{"formula": "free-standing 2H-MoTe₂ monolayer with an adsorbed Cu atom", "xc": "r2SCAN+rVV10", "remark": "the same atoms are lower as another defect; such values missed their lab check", "trap level Et − Ev (+/0) [eV]": 0.71, "donor ionization energy (+/0) [eV]": 0.47, "defect level ε(+1/0) with respect to the vacuum level [eV]": -4.37, "acceptor ionization energy (0/-) [eV]": 1.35, "trap depth Ec − Et (0/-) [eV]": -0.17, "defect level ε(0/-1) with respect to the vacuum level [eV]": -3.73}
{"formula": "AlSb (aluminum antimonide)", "case": "Te substitutional on Sb", "xc": "DD-RSH-CAM", "remark": "a charge may not be stable; spin-orbit coupling matters here, and is left out; this method missed its lab check", "trap level Et − Ev (+/-) [eV]": 1.68, "trap depth Ec − Et (+/-) [eV]": 0.11}
{"formula": "beta-Si3N4", "sg": "P63/m", "case": "interstitial Ti, net spin 2 μB at charge +2 and 3 μB at charge +1", "xc": "HSE06 hybrid DFT", "trap level Et − Ev (2+/+) [eV]": 2.77, "trap depth Ec − Et (2+/+) [eV]": 2.99}
{"formula": "GeAsSe", "sg": "Pnna", "case": "interstitial B", "xc": "HSE06 hybrid DFT", "remark": "a charge may not be stable; a lower state may be missing; the guest may have taken a host atom's site; this method missed its lab check", "trap level Et − Ev (3+/+) [eV]": 0.14, "trap depth Ec − Et (3+/+) [eV]": 2.17}
{"formula": "rutile (titanium dioxide)", "case": "P interstitial", "xc": "HSE06 + a hydrogenic model with r2SCAN's band mass", "remark": "a lower state may be missing; an unsure finite-size correction; the host's gap is unsure; this method missed its lab check", "trap level Et − Ev (5+/4+) [eV]": 3.38, "trap depth Ec − Et (5+/4+) [eV]": 0.03}
{"formula": "ferroelectric orthorhombic hafnium oxide", "case": "defect pair of a C substitutional on O and a Mg substitutional on Hf, lowest-energy configuration for each charge state", "xc": "DD-r2SCAN", "remark": "its two charges lie on unlike sites or axes; not checked against measurements", "trap level Et − Ev (4+/2+) [eV]": 2.73, "d(ET − EV)/dp, +4/+2 level [meV/GPa]": -7, "pressure coefficient of the (+4/+2) transition level relative to the conduction band, as depth below the CBM [meV/GPa]": 18}
{"formula": "InAl₇N₈", "sg": "Cm", "case": "P interstitial, chemically ordered alloy", "xc": "G0W0@r2SCAN + r2SCAN relaxation energies", "remark": "a lower state may be missing; the host's gap may be too narrow; not converged with the cell's size; not checked against measurements", "acceptor ionization energy (0/-) [eV]": 3.47}
{"formula": "sinoite (disilicon dinitride oxide)", "case": "defect pair of a F substitutional on O and a Si vacancy, lowest-energy configuration for each charge state", "xc": "r2SCAN meta-GGA", "remark": "not checked against measurements", "trap level Et − Ev (-/2-) [eV]": 2.18, "d(ET − EV)/dp, -1/-2 level [meV/GPa]": 29, "pressure coefficient of the (-1/-2) transition level relative to the conduction band, as depth below the CBM [meV/GPa]": 38}
{"formula": "Si (silicon)", "case": "Ir interstitial, lowest-energy configuration for each charge state", "xc": "DD-r2SCAN", "remark": "the spin is unsure", "trap level Et − Ev (+/0) [eV]": 0.24, "d(ET − EV)/dp, +1/0 level [meV/GPa]": -11, "pressure coefficient of the (+1/0) transition level relative to the conduction band, as depth below the CBM [meV/GPa]": -6, "observed": "Si (Fd-3m): defect level below the conduction band = 0.16 eV (for Ir, donor, interstitial, tentative assignment)"}
{"formula": "Aurivillius-phase strontium bismuth tantalate", "sg": "Cmc2₁", "case": "Hf substitutional on Bi", "xc": "DD-RSH-CAM + a hydrogenic model with r2SCAN's band mass", "remark": "spin-orbit coupling matters here, and is left out; less sure for a partly filled d or f shell; this method missed its lab check", "trap level Et − Ev (+/0) [eV]": 4.47, "donor ionization energy (+/0) [eV]": 0.00}
{"formula": "C (carbon)", "sg": "Fd3̄m", "case": "defect pair of a C interstitial and the H interstitial, lowest-energy configuration for each charge state", "xc": "r2SCAN meta-GGA", "acceptor ionization energy (0/-) [eV]": 3.69, "d(ET − EV)/dp, 0/-1 level [meV/GPa]": 2, "pressure coefficient of the (0/-1) transition level relative to the conduction band, as depth below the CBM [meV/GPa]": 3}
{"formula": "3R-molybdenum disulfide", "case": "H substitutional on S, Wyckoff 3a site, 3-fold coordinated by Mo, mean neighbour distance 2.40 Å", "xc": "HSE06 hybrid DFT", "remark": "a charge may not be stable; this method missed its lab check", "trap level Et − Ev (+/0) [eV]": 0.11, "donor ionization energy (+/0) [eV]": 1.22}